Calculated properties

crystal, space group, system, theory, remark, result
"Ti-site co-substituted α-PbO2-type TiO2 (3 P + 1 Li, 16-f.u. cell)", -, "lowest arrangement found, stress-free", r²SCAN+rVV10, this method missed its lab check; the rutile cell can't hold a distortion that may lower it; the α-PbO2-type cell is partly reconstructed; these methods wrongly put other TiO2 phases below rutile; the α-PbO2-type cell's phonons weren't tested, relative phase energy E − E(rutile) -31.1 meV per formula unit
monoclinic gallium sesquioxide, -, "Zn_Ga–H_i, charge +1, spin 1/2, on the Ga site with 4 O at a mean 1.84 Å, about C1 symmetry, nucleus: O with 3 Ga at 1.86 to 2.01 Å, 2.43 Å from the atom with the most spin", DD-PBE0 on HSE06 geometries, -, ¹⁷O A_iso -47.2 MHz; A_dip(¹⁷O) (A∥ = A_iso + 2A_dip) -33.3 MHz; ¹⁷O quadrupolar coupling constant CQ 2.04 MHz; ∫(ρ↑ − ρ↓) dV over the atom's Voronoi cell 0.194 electrons
germanium, "Fd-3m, no. 227", "substitutional In on the Ge site at the 90° Shockley partial dislocation, Burgers vector 1/6⟨112⟩, line along ⟨110⟩, glide plane (111), core structure: glide set, with the double-period reconstruction, one defect per 16.1 Å of line", r2SCAN meta-GGA, this method missed its lab check in Si, binding energy to the dislocation in charge state -1 (positive = attractive) 0.61 eV
bare Ir(111) surface, -, "ordered monolayer of the thiol C6H6S (R-SH → RS* + ½ H2, R = phenyl), 5.24 molecules per nm², 2 per cell", rev-vdW-DF2, not checked against measurements, surface work function prior to functionalisation 5.79 eV